Calculated properties

formula  space group  case  theory  remark  defect formation energy [eV]
Hf2ZrCN2  P-3m1, #164  neutral Zr vacancy, 24 atoms per supercell, pure elements as reference  PBE  -  2.92
demicheleite-(Cl) (BiSCl)  -  neutral interstitial Cl, 24 atoms per supercell, pure elements as reference  PET-OMat-S+D3(BJ) (machine-learned potential)  -  0.66
BaSrTi2O6  R3m, #160  neutral interstitial Sr, 30 atoms per supercell, pure elements as reference  PBE  -  4.29
HfTiO4  P21  neutral O vacancy (site 1 of 4), 24-atom cell, from the pure elements  MACE-MPA-0 (machine-learned potential)  -  4.84
Sc3InN4  P4/mmm  neutral Sc vacancy (site 2 of 2), 32-atom cell, from the pure elements  PET-OMat-S (machine-learned potential)  -  8.97
BaSnO3  Cmmm, #65  neutral O vacancy (site 1 of 2), biaxially strained by -1.2% in the (110) plane, supercell of 30 atoms, pure-element chemical potentials  PBE+D3  doubtful: it includes the strain energy of another functional's geometry  3.60
ordered AlP0.4As0.6  R3m, #160  neutral Al-on-P antisite defect (site 2 of 2), 70 atoms per supercell, pure elements as reference  PET-OMat-S (machine-learned potential)  -  3.82
TaTi3Si4  Pmmm, #47  neutral Si-on-Ta antisite defect, 32 atoms per supercell, pure elements as reference  PET-OMat-S (machine-learned potential)  -  0.94
ZrTi2N3  I4/mmm  neutral Zr vacancy, 30-atom cell, from the pure elements  PBEsol  -  3.67
CdAl2SnO6  P-3m1, #164  neutral O vacancy (next to 1 Al), 30 atoms per supercell, pure elements as reference  PBEsol  doubtful: it includes the strain energy of another functional's geometry  1.84
Ga2AlP3  I-4m2, #119  neutral O interstitial defect, 30 atoms per supercell, pure elements as reference  PW91  doubtful: it includes the strain energy of another functional's geometry  -1.50
PbSnSTe  R3m  neutral S vacancy, 28-atom cell, from the pure elements  r2SCAN+rVV10  -  2.38
InAl4P3As2  R3m, #160  neutral Al-on-P antisite defect (next to 3 Al and 1 In), 40 atoms per supercell, pure elements as reference  AM05  doubtful: it includes the strain energy of another functional's geometry  3.59
IrSi2  Fm-3m, #225  neutral N interstitial defect, 48-atom supercell, Si-rich conditions  optB88-vdW  doubtful: it includes the strain energy of another functional's geometry  0.76
open-framework Si (Si24)  -  neutral Si vacancy (site 3 of 3), 36 atoms per supercell, pure elements as reference  PBE  -  3.38
MgPbSeTe  R3m  neutral Li interstitial, 28-atom cell, from the pure elements  TPSS  doubtful: it includes the strain energy of another functional's geometry  0.04
MoCrS2Se2  P3m1, #156  neutral Cr vacancy, 24 atoms per supercell, pure elements as reference  rev-vdW-DF2  -  4.07
Ge3N4  I-43d, #220  neutral interstitial Ge, 28-atom supercell, N-rich conditions  PBE  doubtful: it includes the strain energy of another functional's geometry  7.98
Ru2CoAl3  Cmmm, #65  neutral Ru vacancy, 24 atoms per supercell, pure elements as reference  LDA  doubtful: it includes the strain energy of another functional's geometry  1.65
Zr2CS MAX phase  P63/mmc  neutral S vacancy, 32-atom cell, from the pure elements  r²SCAN  -  4.52
ordered Mg0.4Zn0.6O  R3m, #160  neutral Mg vacancy (site 1 of 2), 30 atoms per supercell, pure elements as reference  PBE  -  8.11
zincblende GaAs  F-43m, #216  neutral interstitial As, 32-atom supercell, As-rich conditions  PBEsol  -  3.27
Mg4GeSiO8  P3m1, #156  neutral Mg vacancy (site 1 of 2), 28 atoms per supercell, pure elements as reference  PBE  -  8.29
TiSnS4  I-4  neutral Sn vacancy, 30-atom cell, from the pure elements  r²SCAN  -  3.09
Sc5InAlN7  Cm  neutral Sc vacancy (site 4 of 5), 28-atom cell, from the pure elements  PBEsol  -  9.39
InAlNSb  P3m1, #156  neutral In-on-Sb antisite defect, 36 atoms per supercell, pure elements as reference  vdW-DF-C09  doubtful: it includes the strain energy of another functional's geometry  0.63
Y2Sc2InN5  C2/m, #12  neutral Y-on-Sc antisite defect, 30 atoms per supercell, pure elements as reference  PET-OMat-S (machine-learned potential)  -  0.37
Li2S  I4/mmm  neutral S interstitial, under -1% of biaxial strain in the (001) plane, 48-atom cell, S-rich  WC  doubtful: it includes the strain energy of another functional's geometry  1.58
delta-MoN  P63mc  neutral Mo vacancy (site 2 of 2), 32-atom cell, Mo-rich  PBE  -  0.97
ScCu2N2I  P-6m2, #187  neutral N vacancy, 24 atoms per supercell, pure elements as reference  r²SCAN  doubtful  -0.89
ZrN  P6_3/mmc, #194  neutral N vacancy, in-plane strain: +0.8% biaxial, plane: (0001), cell size: 36 atoms, μ_Zr at the Zr-rich limit  LAK  doubtful: it includes the strain energy of another functional's geometry  -0.14
Ge5Si9  C2, #5  neutral Si vacancy (site 2 of 5), 28-atom supercell, Si-rich conditions  PBE  -  3.21